Calculated properties

## OZr₃ (P6₃22)
DFT (r2SCAN) results
bulk modulus B0: 141 GPa